DFT results

According to optB88-vdW, Sn4Co2Fe (I4/mmm, #139) has a mean atomic volume of 18 Å3/atom.

According to PBEsol, Ga4In2SbP5 (Cm, #8) has a mean atomic volume of 23 Å3/atom.

According to r²SCAN, Al4Si4As3P (Cm, #8) has a mean atomic volume of 22 Å3/atom.

At the OFR2 level, Al4P3As (P-4m2, #115) (+0.8% uniaxial strain parallel to [100]) shows a mean atomic volume of 21 Å3/atom.

According to r²SCAN, Hf2Nb2N3 (I4/mmm) has a mean atomic volume of 13 Å3/atom.

According to PBEsol, AlIn4As2Sb3 (Cm, #8) has a mean atomic volume of 31 Å3/atom.

According to LDA, AlIn4N2P3 (R3m, #160) has a mean atomic volume of 20 Å3/atom.

According to PBEsol, SnGe3 (Cmcm, #63) has a mean atomic volume of 26 Å3/atom.

According to HSEsol, CdAg2GeSe3Te (Cm, #8) (ε_biax = +0.8% in the (010) plane) has a mean atomic volume of 27 Å3/atom.

At the SevenNet-l3i5+D3(BJ) (machine-learned potential) level, Zn2SrF6 (C2/m, #12) (ε_biax = +2.4% in the (001) plane) shows a mean atomic volume of 15 Å3/atom.

According to PBEsol, AuPtCa2N (P4/mmm, #123) has a mean atomic volume of 19 Å3/atom.

According to r2SCAN+SOC, MoTiGe (P4/nmm, #129) has a mean atomic volume of 15 Å3/atom.

According to r²SCAN, HfS (P63/mmc) has a mean atomic volume of 17 Å3/atom.

According to r2SCAN+rVV10, BaTiN2 (P4/nmm) has a mean atomic volume of 16 Å3/atom.

According to PBEsol, Cu2SiS2Se (Imm2, #44) has a mean atomic volume of 18 Å3/atom.

At the r²SCAN level, GaIn3S2Se4 (Cm, #8) shows a mean atomic volume of 32 Å3/atom.